When Bi3 Cl1 I2 Sn6 (C2/m, No. 12) (at 0.5 GPa) is calculated with HSEsol, the theoretical band gap is 0.00 eV.
We ran GGA-PBEsol on In7P5As2 (Imm2) (Imm2 order with 43% unlike pairs) and found that its theoretical band gap is 0.22 eV.
We ran GGA-PBEsol on B1 FeO ((111) plane strained biaxially by +2.4%, remaining dimensions unchanged) and found that its theoretical band gap is 0.00 eV.
We ran vdW-DF-cx on TaNb3S7Te (Cm) and found that its theoretical band gap is 0.00 eV.
When Ge1 Hf2 O8 Zr1 (Pmm2, No. 25) is calculated with r²SCAN, the theoretical band gap is 1.60 eV.
When N2 Si1 Zn1 (R3m, No. 160) ((0001)-plane biaxial strain: +0.8%) is calculated with PBE+D3(BJ), the theoretical band gap is 0.62 eV.
When K3ClI2 (P-3m1) is calculated with PBE0, the theoretical band gap is 5.51 eV.
We ran GGA-PBEsol on LuYAl2O6 (I-42m) (same cell size and shape as LaYAl2O6) and found that its theoretical band gap is 3.66 eV.
When the sodium lithium magnesium fluoride NaLiMg<sub>2</sub>F<sub>6</sub> (Amm2, No. 38) ((100)-plane biaxial strain: -1%) is calculated with HSE06@PBE, the theoretical band gap is 9.57 eV.
We ran HSE06@PBE on the yttrium bismuth oxide YBiO<sub>4</sub> (I4<sub>1</sub>/amd, No. 141) and found that its theoretical band gap is 2.34 eV.
In the lab, unstrained GaAs0.5Sb0.5 (alloy, F-43m) shows a band gap of 0.81 eV. We ran DFT-LDA on CuAu-ordered Ga<sub>2</sub>SbAs (shear strain of +3.38% between the [110] and [001] directions) and found that its theoretical band gap is 0.00 eV.
We ran GGA-PBEsol on intermetallic RhAgCuAl (F-43m, No. 216) and found that its theoretical band gap is 0.00 eV.
When the lead titanium tin oxide Pb<sub>2</sub>TiSnO<sub>6</sub> (P4/mmm, No. 123) is calculated with PBE0, the theoretical band gap is 3.77 eV.
We ran HSE06@PBE on AgLi2F3 (I4/mmm) and found that its theoretical band gap is 2.87 eV.
As measured, unstrained LiBiO3 (Pccn) has an optical gap of 1.8 eV (diffuse reflectance). We ran HSE06@PBE on LiBiO3 (R3c) (on the lattice of LiNbO3) and found that its theoretical band gap is 2.12 eV.
Measurements on Hf1 O4 Si1 (amorphous) find a band gap of 6.0 eV. When Hf1 O4 Si1 (Cmmm, No. 65) is calculated with GGA-PBE, the theoretical band gap is 1.83 eV.